Computed values

- melt-quenched amorphous Zn₆.₄Ge₁.₈Te₂₇.₃O₆₄.₅: DFT (r2SCAN) (remark: a learned potential made the glass) static relative permittivity 19.3
- melt-quenched amorphous In₂₇.₃Zn₈.₆Sn₄.₉O₅₉.₃: DFT (r2SCAN) (remark: a learned potential made the glass) static relative permittivity 15.6
- melt-quenched amorphous germanium-antimony-selenium (19 at.% Ge, 17 at.% Sb and 64 at.% Se): DFT (r2SCAN) (remark: a learned potential made the glass) static relative permittivity 11.4
- amorphous In72Ge28 oxide: DFT (r2SCAN) (remark: a learned potential made the glass) static relative permittivity 13.9
- melt-quenched amorphous Zn₂₄.₂Ga₁₅.₉Ge₄O₅₅.₉: DFT (r2SCAN) (remark: a learned potential made the glass) static relative permittivity 11.8
- melt-quenched amorphous germanium-silicon-tellurium (14 at.% Ge, 49 at.% Si and 37 at.% Te): DFT (r2SCAN) (remark: a learned potential made the glass) static relative permittivity 14.5
- amorphous Al$_{2}$O$_{3}$-Lu$_{2}$O$_{3}$-Y$_{2}$O$_{3}$ (molar ratio 66:20:14): DFT (r2SCAN) (remark: a learned potential made the glass) static relative permittivity 11.6
- amorphous In73Sn27 oxide: DFT (r2SCAN) (remark: a learned potential made the glass) static relative permittivity 15.9
- melt-quenched amorphous IGO (Ga:In = 92:8): DFT (r2SCAN) (remark: a learned potential made the glass) static relative permittivity 12.2
- melt-quenched amorphous Si₁₈.₆Al₁₄.₅Mg₄.₁O₆₂.₉: DFT (r2SCAN) (remark: a learned potential made the glass) static relative permittivity 5.99
- melt-quenched amorphous Hf₂₅.₈Y₄.₆Al₃.₂Si₁.₈O₆₀.₈N₃.₉: DFT (r2SCAN) (remark: a learned potential made the glass) static relative permittivity 16.9
- melt-quenched amorphous Y₂₀.₂Hf₇.₃Zr₇.₃Si₁.₈O₆₃.₃: DFT (r2SCAN) (remark: a learned potential made the glass) static relative permittivity 21.3
- melt-quenched amorphous Si₂₁.₁B₈.₆Al₆.₁O₆₄.₂: DFT (r2SCAN) (remark: a learned potential made the glass) static relative permittivity 4.06
- melt-quenched amorphous Si₂₇.₃Al₉.₇B₅O₂₀.₃N₃₇.₇: DFT (r2SCAN) (remark: a learned potential made the glass) static relative permittivity 7.64
- amorphous Al65Hf19Ti16 oxide: DFT (r2SCAN) (remark: a learned potential made the glass) static relative permittivity 12.9
- melt-quenched amorphous Nb₈.₉Hf₇Te₁₅.₉O₆₈.₂: DFT (r2SCAN) (remark: a learned potential made the glass) static relative permittivity 20.4
- melt-quenched amorphous Sn₁₅.₄Si₁₀.₁In₉.₄O₆₅.₁: DFT (r2SCAN) (remark: a learned potential made the glass) static relative permittivity 11.2
- melt-quenched amorphous Si₃₃.₁Ca₉.₃O₂₁.₉N₃₅.₇: DFT (r2SCAN) (remark: a learned potential made the glass) static relative permittivity 9.68
- melt-quenched amorphous Si₂₀.₄Al₁₀.₄Ca₆.₃O₆₂.₈: DFT (r2SCAN) (remark: a learned potential made the glass) static relative permittivity 6.54
- melt-quenched amorphous Si₂₃La₇.₄B₅O₆₄.₆: DFT (r2SCAN) (remark: a learned potential made the glass) static relative permittivity 7.88
- melt-quenched amorphous germanium-antimony-tellurium-sulfur (20 at.% Ge, 20 at.% Sb, 38 at.% Te and 22 at.% S): DFT (r2SCAN) (remark: a learned potential made the glass) static relative permittivity 24.5
- a-Al$_{0.81}$Hf$_{0.19}$O$_{1.35}$N$_{0.17}$: DFT (r2SCAN) (remark: a learned potential made the glass) static relative permittivity 10.6
- melt-quenched amorphous Zr₃₄.₂O₆₀.₅N₅.₃: DFT (r2SCAN) (remark: a learned potential made the glass) static relative permittivity 25.7
- amorphous Si78H22 at 2.096 g/cm³: DFT (r2SCAN) (remark: a learned potential made the glass) static relative permittivity 13.5
- melt-quenched amorphous Hf₁₀.₆Ti₉.₂Zr₉.₂Y₅.₁O₆₅.₈: DFT (r2SCAN) (remark: a learned potential made the glass) static relative permittivity 25.9
- melt-quenched amorphous La₃₀.₈Zr₇.₇O₆₁.₅: DFT (r2SCAN) (remark: a learned potential made the glass) static relative permittivity 26.2
- amorphous Zr86Al14 oxide: DFT (r2SCAN) (remark: a learned potential made the glass) static relative permittivity 21.1
- amorphous Al36Zr29Hf18Si17 oxide: DFT (r2SCAN) (remark: a learned potential made the glass) static relative permittivity 12.4
- amorphous Si57Ca17Al14Ti12 oxide: DFT (r2SCAN) (remark: a learned potential made the glass) static relative permittivity 6.82
- melt-quenched amorphous Si₁₆.₆P₈.₆Al₈O₆₆.₈: DFT (r2SCAN) (remark: a learned potential made the glass) static relative permittivity 4.26
- amorphous Si68Mg26B6 oxynitride with 45% N: DFT (r2SCAN) (remark: a learned potential made the glass) static relative permittivity 7.34
- melt-quenched amorphous Ta₁₅.₄Ti₆.₂Te₉.₂O₆₉.₂: DFT (r2SCAN) (remark: a learned potential made the glass) static relative permittivity 22.0